{"formula": "α-MnS", "case": "S diffusion via vacancies, ion charge: -2, path: the easiest", "xc": "HSE06 on a learned potential's paths", "activation energy for migration [eV]": 1.60}